DFT results

With HSE06+D3(BJ)//r2SCAN+rVV10, we obtain for a 6-atom Rh cluster adsorbed on Si(111) whose top Si atoms each carry one CH3 (best structure from the search, no reaction with the substrate) (remark: the same calculation in r2SCAN+rVV10 missed its lab check; may include a change of the surface itself; an atom lies within the surface; includes the cost of raising sunken adatoms to the surface; rests on an intact structure that is metastable against reacting with the surface) a binding energy per atom against isolated adatoms (positive if bound) of -1.58 eV. Calculations on a Zn atom (bonded to 4 O; 3.42 Å from the defect) at interstitial H (charge +1; as a hydroxyl; nearest metals Zn at 2.3 Å, Ga at 2.5 Å, Zn at 2.6 Å, Ga at 2.7 Å and Zn at 3.4 Å) in glassy InGaZnO4 with HSE06 on r2SCAN geometries (remark: such values missed their lab check; a learned potential made the glass) yield a quadrupole coupling C_Q of ⁶⁷Zn of 32.6 MHz. With r2SCAN molecular dynamics, we obtain for a PKA on the N sublattice of Si3N4 (trisilicon tetranitride) (β-Si3N4 lattice, site on a triad axis, 3-fold coordinated by Si, cell size 182 atoms, temperature 0 K, recoil misaligned from [-1010] by ca. 3° and aimed 50° off a bonded neighbour, Si atom at a lateral offset of 1.3 Å and a forward distance of 1.1 Å, one event with 14.3 eV transferred to the struck atom) a kinetic energy of the struck atom (at 2.43 fs) of 12.59 eV, a kinetic energy of the struck atom (at 4.18 fs) of 10.25 eV, a kinetic energy of the struck atom (at 5.13 fs) of 9.02 eV, a kinetic energy of the struck atom (at 8.36 fs) of 6.24 eV, a kinetic energy of the struck atom (at 12.24 fs) of 4.16 eV and a kinetic energy of the struck atom (at 17.06 fs) of 2.71 eV. With DFT-LDA, we obtain for vacancy-compensated Gd-doped Pca2₁ ZrO2, Gd on 6.25% of cation sites and vacancies on 1.56% of O sites (Zr30Gd2O63 SQS (one configuration), (001) film strained biaxially by -1%, collective polarization reversal, o-t-o path) (remark: not checked against measurements) a switching barrier of 23.5 meV per formula unit, an energy of the reversed state relative to the start, with the dopants left in place of 17.8 meV per formula unit and a spontaneous polarization (half the charge switched along c) of 49.7 μC/cm². Calculations on the reaction RuO4 → RuO4* (between the inhibitors) at a full inhibitor layer of butanal (bound by butanal → C4H7O* + ½ H2; 3.8 per nm²) on clean Ru(0001) (in-plane cell area 1.57 nm²) with r2SCAN+rVV10 (remark: not checked against measurements; the inhibitors move aside, over an unknown barrier) yield a reaction energy (from the separated reactants to the adsorbed products) of -3.57 eV. Calculations on the reaction CH3C* + O* → CH2C* + OH* on Co(0001) with harmonic transition-state theory on RPBE//rev-vdW-DF2 yield a log10 of the forward rate constant in s⁻¹ (200 °C, per site at unit coverages) of -1.1, a log10 of the forward rate constant in s⁻¹ (300 °C, per site at unit coverages) of 1.3, a log10 of the forward rate constant in s⁻¹ (400 °C, per site at unit coverages) of 3.0 and a log10 of the backward rate constant in s⁻¹ (300 °C, per site at unit coverages) of 6.7. Calculations on the reaction HCl(g) → HCl(surface, split or whole) on GaN(0001) after 7.6 HCl per nm² adsorb on a surface having three Ga–OH and one Ga–H2O per four top-layer Ga atoms (1.05 nm² slab cell) with RPBE//r2SCAN+rVV10 (remark: not checked against measurements; a rebuilt layer, which a real surface needn't reach; the polar slab has an unscreened field; the starting surface has a lower form) yield a mean reaction energy (from zero up to this coverage) of -0.63 eV and a mean reaction energy (from 5.7 per nm² up to this coverage) of 0.07 eV. With HSE06 ΔSCF on r2SCAN geometries, we obtain for a metal with a share of the trapped electrons at interstitial H (charge -1; with two electrons trapped on metals) in amorphous InGaZnO_x (In/Ga/Zn molar ratio 3/1/2) (remark: not checked against measurements; a learned potential made the glass; without the cell's charged background, about 0.2 eV higher per unit of positive charge; most sites may ionize in a larger cell; some sites aren't minima in HSE06; some sites include a lasting rearrangement of the glass; most sites are probably less stable than at charge +1) a core-level In 3d binding-energy shift (relative to its element's mean in the defect-free film, mean over 28 sites where that is In) of -0.50 eV, a core-level In 3d binding-energy shift (relative to its element's mean in the defect-free film, lowest of 28 sites where that is In) of -1.31 eV, a core-level In 3d binding-energy shift (relative to its element's mean in the defect-free film, highest of 28 sites where that is In) of -0.03 eV, a core-level In 3d binding-energy shift (relative to its element's mean in the defect-free film, mean over the 10 sites where it's bonded to 3 O) of -0.54 eV, a core-level In 3d binding-energy shift (relative to its element's mean in the defect-free film, mean over the 12 sites where it's bonded to 4 O) of -0.45 eV and a core-level In 3d binding-energy shift (relative to its element's mean in the defect-free film, mean over the 6 sites where it's bonded to 5 O) of -0.54 eV. With DD-RSH-CAM, we obtain for a B-on-Y substitution in Al3YN4 (space group Cm) (chemically ordered alloy) (remark: a charge may not be stable) an emission width at 300 K (electron capture at charge +1) of 0.61 eV. With rev-vdW-DF2, we obtain for the band of the bend of SiH bonded to two Cl and O (the lower in wavenumber of 2 such; one mode per cell) at the reacting site before the step O-SiHCl2* + H2O → O-SiHCl(OH)* + HCl (earlier: SiHCl3 binds at O-H and loses Cl as HCl) on amorphous SiO2 slab bearing 4.1 OH per square nanometer of surface (1.5 nm² per periodic cell) (remark: not checked against measurements; one small patch, and a learned potential made the glass) an infrared intensity (per cell, field normal to the surface) of 32 km/mol. With HSE06 hybrid DFT, we obtain for polar o-HfO2 with 75% of the cations replaced by Zr (fully relaxed, single Zr24Hf8O64 SQS) a calculated band gap (counting any defect levels) of 5.65 eV. With HSE06 ΔSCF, we obtain for an O atom (bonded to 4 La at 2.35 to 2.65 Å; 5.6 Å into the amorphous La2O3 from the interface) in a stack of amorphous La2O3 on an amorphous SiO2 substrate (remark: atoms' shifts narrowly missed their lab check; one small model of the interface) a core-level O 1s binding-energy shift (relative to the mean line inside the amorphous La2O3) of -0.01 eV. With B2GP-PLYP-D3(BJ)//ωB97X-D3(BJ), we obtain for the gas-phase electron-impact dissociative ionization SiF(SH) + e⁻ → F⁺ + Si(SH) + 2e⁻ (remark: not checked against measurements) a thermochemical threshold energy at 0 K of 23.44 eV. With r2SCAN meta-GGA, we obtain for a Ga atom (bonded to 4 O; 3.77 Å from the defect) at an O vacancy (charge 0; the missing O was bonded to 1 Ga and 2 Zn; nearest metals Zn at 1.6 Å, Ga at 1.6 Å, Zn at 2.2 Å, Zn at 2.6 Å and Ga at 3.3 Å) in amorphous InGaZnO_x (In/Ga/Zn molar ratio 1/3/6) (remark: not checked against measurements; a learned potential made the glass; with the core hole its sign may differ) an initial-state Ga 1s binding-energy shift (relative to its element's mean in the defect-free film) of 0.10 eV and an initial-state Ga 1s binding-energy shift (relative to the same atom without the defect) of 0.05 eV. With ωB97M-V/C-PCM//B3LYP-D4, we obtain for H3O⁺ attack on Si(SiH3)2(OH)-SiH3 (a molecular model of silicon) in water with hydrolysis of the Si–Si bond (explicit solvation by 3 extra waters, 1 molar etchant, direct channel, not via an adduct) (remark: this method missed its lab check; probably too high, as the hydronium must stay beside the bond) a Gibbs energy barrier at 25 °C (largest rise from the reactants or any minimum reached first) of 185.2 kJ/mol and a log10 of the Eyring rate per bond in s⁻¹ (25 °C, 1 mol/L of etchant) of -19.7. Calculations on a C-on-O substitution in MgO (magnesium monoxide) (space group Fm-3m) (charge +2, spin 1, about C2v symmetry, nucleus: Mg with 5 O at 2.01 to 2.14 Å and 1 C at 2.29 Å, 2.29 Å from the atom with the most spin, mean of 2 alike) with PBEsol on HSE06 geometries (remark: this charge is never the stable one) yield a quadrupole coupling eQVzz/h of ²⁵Mg of 1.22 MHz and a net spin on the atom (in its Voronoi cell) of 0.052 electrons. With LAK ΔSCF on r2SCAN geometries, we obtain for a Hf atom (bonded to 7 O at 2.04 to 2.27 Å; bonded to the added O; 3.2 Å into the amorphous HfO2 from the electrode's outer plane) at interstitial O (1.5 Å into the amorphous HfO2 from the electrode's outer plane) in a stack of amorphous HfO2 capacitor with TiN(001) electrodes and 5.2 excess O atoms per nm² (remark: atoms' shifts narrowly missed their lab check; one small model of the interface; the stack has a lower, rebuilt form; includes a wider rearrangement of the stack; atoms move off their sites; the oxide's binding energies are probably too high) a difference of the Hf 4f binding energy from that of gaseous HfF4 (the solid's counted from the Fermi level, and the gas's from the vacuum level) of -8.90 eV. With rev-vdW-DF2, we obtain for SiCl2(ads) → SiCl(ads) + Cl(ads) on the Rh(111) surface a Si-Cl distance in the transition state (breaking bond) of 2.60 Å, a magnitude of the transition state's imaginary frequency (rigid slab) of 79 cm-1, a net Bader charge on the adsorbate in the transition state of 0.39 e and a zero-point correction to the forward barrier of -0.02 eV. Calculations on the gas-phase ion-pair formation e⁻ + SiHMeCl → SiHCl⁻ + CH3⁺ + e⁻ with B2GP-PLYP-D3(BJ)//ωB97X-D3(BJ) (remark: not checked against measurements) yield a thermochemical threshold energy at 0 K of 11.12 eV. Calculations on the Al–Sb pair (neutral atoms, isolated) (head-on impact, CM-frame energies, lowest electronic state obtained) with scalar-relativistic CCSD(T) (remark: not checked against measurements) yield a distance of closest approach (at 1 eV) of 1.931 Å, a distance of closest approach (at 3 eV) of 1.809 Å, a distance of closest approach (at 10 eV) of 1.587 Å, a distance of closest approach (at 30 eV) of 1.318 Å, a distance of closest approach (at 100 eV) of 1.020 Å and a distance of closest approach (at 300 eV) of 0.786 Å. Calculations on Si-terminated IrSi(011) slab (axes b < a < c) carrying adsorbed SiHF3 with rev-vdW-DF2 (remark: this method missed its lab check) yield an adsorption energy (negative if bound) of -0.24 eV and a formation energy (against HF(g), SiH4(g) and H2(g)) of -4.16 eV. Calculations on OCHC(O)O(ads) → CHC(O)O(ads) + O(ads) on the Cu(111) surface with RPBE//rev-vdW-DF2 yield an activation barrier from the adsorbed reactant of 2.32 eV. Calculations on wurtzite ZnO with Mg on 50% of the cation sites ((0001) film at +1% biaxial strain, one quasi-random Zn24Mg24O48 cell) with r2SCAN+rVV10 yield a mean Born effective charge of Zn (perpendicular to c) of 1.99 e, a mean Born effective charge of Zn (along c) of 2.02 e, a mean Born effective charge of Mg (perpendicular to c) of 1.87 e, a mean Born effective charge of Mg (along c) of 1.97 e, a mean Born effective charge of O (perpendicular to c) of -1.93 e and a mean Born effective charge of O (along c) of -1.99 e. With rev-vdW-DF2, we obtain for a trimethylgallium molecule adsorbed on the bare (100) surface of TiN (coverage 0.86 × 10¹⁴ cm⁻², molecular state) (remark: the same calculation in r2SCAN+rVV10 missed its lab check) an adsorption energy (negative if bound) of -1.22 eV.